Formula, System, Functional, Remark, Attractive interaction energy with a neighbouring Zr vacancy (negative if repulsive) [eV]
Nb atom occupying an Zr site in amorphous Zr41Si11N48, avg. over sites, r²SCAN, not checked against measurements; a learned potential made the glass; sites were chosen for an easy hop of the host's atom, 0.02